Computed values

[AM05] OsAsSe (space group P2_1/c, No. 14): calculated smallest valence-to-conduction band gap at the same k-point = 1.318 eV
[LDA] BeO (space group P4_2/mnm, No. 136), (100) in-plane biaxial strain of +3%: calculated smallest valence-to-conduction band gap at the same k-point = 6.777 eV; vs experiment: unstrained BeO (P63mc): band gap = 10.6 eV
[HSE] Bi3SbV4O16 (space group P2, No. 3), biaxially strained by +1.6% in the (100) plane, cell otherwise fixed: calculated smallest valence-to-conduction band gap at the same k-point = 3.121 eV
[HLE17] SrZrTeO6 (space group P312), at 3 GPa: calculated smallest valence-to-conduction band gap at the same k-point = 3.596 eV
[HSE06+D3] C12H14N4O2 (space group P2_1/c, No. 14), P = 3 GPa: calculated smallest valence-to-conduction band gap at the same k-point = 4.231 eV, directionally averaged hole effective mass (harmonic mean) = 5.548 mₑ
[rev-vdW-DF2] Al4SeS3 (space group Cm): calculated smallest valence-to-conduction band gap at the same k-point = 1.285 eV
[PBE0] Pb3CdSe4 (space group R-3m): calculated smallest valence-to-conduction band gap at the same k-point = 1.357 eV
[DD-RSH-CAM] C2H2N4O12 (space group P2_1/c, No. 14), biaxially strained by +2.4% in the (010) plane, cell otherwise fixed: calculated smallest valence-to-conduction band gap at the same k-point = 9.605 eV
[GGA-PBEsol] RbHgTlCl6 (space group P312, No. 149), cell parameters taken from CsHgTlCl6: calculated smallest valence-to-conduction band gap at the same k-point = 2.093 eV
[HSE] ordered NaSe0.5S0.5 (space group P6_3mc, No. 186), (10-10) in-plane biaxial strain of -1.6%: calculated smallest valence-to-conduction band gap at the same k-point = 1.887 eV, E_strain = 2.441 meV atom⁻¹, average of the two in-plane principal stresses (tension taken as positive) = -0.789 GPa
[HSE] 15R-ZnS: calculated smallest valence-to-conduction band gap at the same k-point = 3.307 eV, E − E(P3m1) = 0.06 meV atom⁻¹; vs experiment: ZnS (cubic, F-43m): band gap = 3.68 eV (298 K)
[MS2] In6WO12 (space group R-3): calculated smallest valence-to-conduction band gap at the same k-point = 2.412 eV
[HSE] Li3AsSe4 (space group P-43m, No. 215): calculated smallest valence-to-conduction band gap at the same k-point = 1.244 eV
[r²SCAN0] Ba2YInAg2S2Se4 (space group C2/m, No. 12), -0.75% [100] uniaxial strain: calculated smallest valence-to-conduction band gap at the same k-point = 2.290 eV
[WC] ScGeBiTe4, two-dimensional crystal, in-plane strain: +1.5%, biaxial: calculated smallest valence-to-conduction band gap at the same k-point = 0.836 eV
[HISS] La2TaN3O (space group Immm, No. 71): calculated smallest valence-to-conduction band gap at the same k-point = 1.798 eV, directionally averaged hole effective mass (harmonic mean) = 0.398 mₑ
[N12-SX] LiScHf2O6 (space group R3), on the lattice of LiScPb2O6: calculated smallest valence-to-conduction band gap at the same k-point = 6.477 eV
[HSE] BaPdS2 (space group Cmcm, No. 63): calculated smallest valence-to-conduction band gap at the same k-point = 1.493 eV
[optB88-vdW] TlNO2 (space group P3_121, No. 152): calculated smallest valence-to-conduction band gap at the same k-point = 1.764 eV
[GGA-PBEsol] AsF3 (space group Fm-3m, No. 225): calculated smallest valence-to-conduction band gap at the same k-point = 2.713 eV
[HSE] SrAg2SiS3Se (space group P1, No. 1): calculated smallest valence-to-conduction band gap at the same k-point = 2.176 eV, directionally averaged hole effective mass (harmonic mean) = 0.402 mₑ
[HSE] InAl5As3Bi3 (space group P3m1, No. 156), cell parameters taken from InAl5As3Sb3: calculated smallest valence-to-conduction band gap at the same k-point = 0.385 eV
[evGW0@r²SCAN] Ge2Bi2Se5 (space group Cm, No. 8): calculated smallest valence-to-conduction band gap at the same k-point = 0.675 eV
[N12-SX] KNaThCl6 (space group Cm, No. 8), cell parameters taken from KNaPuCl6: calculated smallest valence-to-conduction band gap at the same k-point = 6.687 eV
[TPSS] ordered Sn0.1Ge0.3Si0.6 (space group I-4m2, No. 119): calculated smallest valence-to-conduction band gap at the same k-point = 0.346 eV
[r²SCAN50] C40 CrSi2 (space group P6_222, No. 180): calculated smallest valence-to-conduction band gap at the same k-point = 4.335 eV; vs experiment: smallest direct gap = 0.67 eV (optical absorption)
[HSE] MgBe3Po4 (space group P-43m, No. 215): calculated smallest valence-to-conduction band gap at the same k-point = 2.014 eV
[HSE06+D3(BJ)] C7H8S (space group P2_1, No. 4): calculated smallest valence-to-conduction band gap at the same k-point = 4.750 eV
[r²SCAN] MgPbZn4Te6 (space group P3m1, No. 156): calculated smallest valence-to-conduction band gap at the same k-point = 1.349 eV
[r²SCAN] Cd3Hg4SSe6 (space group Cm, No. 8) (remark: doubtful: the gap is so narrow that the bands may be crossed or inverted): calculated smallest valence-to-conduction band gap at the same k-point = 0.028 eV
[DSH+SOC] MgHg2Zn3Te6 (space group Pmm2, No. 25), P = 2 GPa: calculated smallest valence-to-conduction band gap at the same k-point = 1.556 eV
[PBEsol0] In4Al2P5As (space group P3m1, No. 156), cell parameters taken from In4Ga2P5As: calculated smallest valence-to-conduction band gap at the same k-point = 2.147 eV